r²SCANh predicts that GeMgTe2 (No. 156) has a cell volume per atom of 31.0 Å^3/atom.
r²SCAN+rVV10 predicts that STe8 (No. 5) has a cell volume per atom of 33.0 Å^3/atom.
r2SCAN predicts that Mg2Hf3Ge3 (P63/mcm) has a cell volume per atom of 18.6 Å^3/atom.
r2SCAN gives AuIn2La3 (No. 164) a cell volume per atom of 29.7 Å^3/atom.
r2SCAN predicts that MgPo2 (No. 58) has a cell volume per atom of 33.8 Å^3/atom.
r2SCAN predicts that NaLi3Cu2Sn2 (P3m1) has a cell volume per atom of 20.1 Å^3/atom.
r2SCAN predicts that CuGeSc (No. 189) has a cell volume per atom of 16.1 Å^3/atom.
r²SCAN+rVV10 gives Ca2Ge2Li2Se3Sr2Te4 (No. 8) a cell volume per atom of 27.5 Å^3/atom.
r2SCAN predicts that HfTiO4 (P2/c) has a cell volume per atom of 10.5 Å^3/atom.
r2SCAN gives SnGe2O6 (P-31m) a cell volume per atom of 10.1 Å^3/atom.
r²SCAN+rVV10 predicts that (PH4)Cl·3HF (P1) has a cell volume per atom of 10.8 Å^3/atom.
r²SCAN+rVV10 predicts that Cu2ZnGaSi2P3S3 (P31) has a cell volume per atom of 18.2 Å^3/atom.